Simulation summary

oxygen vacancy near the a-Y₂O₃/a-SiO₂ interface (interface 1, depth 5.3 Å into a-Y₂O₃, 3 yttrium neighbors) was studied in HISS (remark: one site in one model; the same calculation in HSE06 missed its lab check), where its transition level above valence band of amorphous Y2O3 (+1/0) equals 4.67 eV.